[SCAN] cubic Ca2CdSeO6 in Fm-3m: hole mass (harmonic mean over directions) = 1.235 m_e
[rev-vdW-DF2] trigonal WSSe in P3m1, +1.5% biaxial strain in the (0001) plane: hole mass (harmonic mean over directions) = 0.845 m_e, energy relative to the unstrained cell = 6.503 meV/atom, mean in-plane stress, positive in tension = 3.625 GPa